wurtzite GaN (P63mc), Fe on Ga's site next to a vacancy of N, charge +3, spin 5/2, about C3v symmetry, nucleus: Ga with 4 N at 1.93 to 1.95 Å, 5.0 Å from the atom with the most spin, mean of 3 alike | PBEsol on HSE06 geometries (remark: the isotropic part lacks core polarization) | ⁶⁹Ga isotropic hyperfine coupling: 0.69 MHz | ⁶⁹Ga anisotropic hyperfine parameter b (A∥ = a + 2b): 0.14 MHz